First-principles data

DFT (PBEsol) predicts that monoclinic SrGeP<sub>2</sub>O<sub>8</sub> (space group C2/m, monoclinic) has a shear modulus (Hill average) of 55.96 GPa, a Young's modulus (Hill average) of 136.8 GPa, a Poisson's ratio (Hill average) of 0.222, a longitudinal speed of sound in a polycrystal of 6.285 km/s and a transverse speed of sound in a polycrystal of 3.757 km/s.
DFT (PBEsol) predicts that K4SeSO6 (space group P3m1, No. 156) has a shear modulus (Hill average) of 5.79 GPa, a Young's modulus (Hill average) of 16.28 GPa, a highest zone-centre vibration of the computed cell of 940.6 cm⁻¹, a Poisson's ratio (Hill average) of 0.407, a longitudinal speed of sound in a polycrystal of 3.668 km/s and a transverse speed of sound in a polycrystal of 1.453 km/s.
PET-MAD-S 1.6 (machine-learned potential) gives monoclinic ZnSiAsSb (space group Cc, monoclinic) a shear modulus (Hill average) of 37.53 GPa, a Young's modulus (Hill average) of 93.20 GPa, a Poisson's ratio (Hill average) of 0.242, a longitudinal speed of sound in a polycrystal of 4.720 km/s, a transverse speed of sound in a polycrystal of 2.754 km/s and an elastic Debye temperature of 313.8 K.
PET-OMAD-S (machine-learned potential) predicts that tetragonal CuPd<sub>2</sub>Mg<sub>3</sub> (space group P4/mmm, tetragonal) has a shear modulus (Hill average) of 28.78 GPa, a Young's modulus (Hill average) of 77.73 GPa, an elastic constant C11 of 98.91 GPa, an elastic constant C12 of 79.47 GPa, an elastic constant C13 of 81.55 GPa and an elastic constant C33 of 96.83 GPa.
PBEsol+D3(BJ) predicts that trigonal NaGeO<sub>6</sub>I (space group P312, trigonal) has a shear modulus (Hill average) of 40.21 GPa, a Young's modulus (Hill average) of 101.8 GPa, an elastic constant C11 of 236.5 GPa, an elastic constant C12 of 104.4 GPa and an elastic constant C13 of 22.14 GPa.
SevenNet-l3i5 (machine-learned potential) predicts that CuSiAsSe (space group R3m) has a shear modulus (Hill average) of 20.90 GPa, a Young's modulus (Hill average) of 55.81 GPa, an elastic constant C11 of 86.96 GPa, an elastic constant C12 of 46.82 GPa, an elastic constant C13 of 35.67 GPa and an elastic constant C33 of 97.86 GPa.
DFT (PBEsol) gives trigonal GaSnCsCl<sub>6</sub> (space group P312, trigonal) a shear modulus (Hill average) of 3.02 GPa, a Young's modulus (Hill average) of 8.49 GPa, an elastic constant C11 of 24.26 GPa, an elastic constant C12 of 20.69 GPa and an elastic constant C13 of 10.13 GPa.
MACE-MPA-0 (machine-learned potential) predicts that hexagonal GaTa<sub>2</sub>ZrC<sub>2</sub> (space group P6<sub>3</sub>mc, hexagonal) has a shear modulus (Hill average) of 113.3 GPa, a Young's modulus (Hill average) of 285.2 GPa, an elastic constant C11 of 361.3 GPa, an elastic constant C12 of 121.4 GPa, an elastic constant C13 of 133.9 GPa and an elastic constant C33 of 278.6 GPa.
Stillinger-Weber (force field) gives Cd3ZnSTe3 (space group P3m1) a shear modulus (Hill average) of 23.00 GPa, a Young's modulus (Hill average) of 59.60 GPa, an elastic constant C11 of 81.71 GPa, an elastic constant C12 of 34.24 GPa, an elastic constant C13 of 30.58 GPa and an elastic constant C33 of 83.97 GPa.
PET-OMAD-S+D3(BJ) (machine-learned potential) predicts that In6Te5S (space group Cm) has a shear modulus (Hill average) of 13.65 GPa, a Young's modulus (Hill average) of 35.35 GPa, a highest zone-centre vibration of the computed cell of 267.0 cm⁻¹, an energy of mixing from InTe and InS in the R-3m structure of 9.987 meV/atom and a Poisson's ratio (Hill average) of 0.295.
PET-OMAD-S (machine-learned potential) gives tetragonal InAg<sub>2</sub>Ti (space group P4mm, tetragonal) a shear modulus (Hill average) of 37.61 GPa, a Young's modulus (Hill average) of 100.7 GPa, an elastic constant C11 of 145.5 GPa, an elastic constant C12 of 75.58 GPa, an elastic constant C13 of 91.17 GPa and an elastic constant C33 of 128.4 GPa.
PET-OMAD-S (machine-learned potential) gives orthorhombic ordered Cd<sub>0.8</sub>Hg<sub>0.2</sub>Se<sub>0.2</sub>Te<sub>0.8</sub> (space group Imm2, orthorhombic) a shear modulus (Hill average) of 13.48 GPa, a Young's modulus (Hill average) of 36.47 GPa, a Poisson's ratio (Hill average) of 0.353, a longitudinal speed of sound in a polycrystal of 3.086 km/s, a transverse speed of sound in a polycrystal of 1.472 km/s and an elastic Debye temperature of 153.5 K.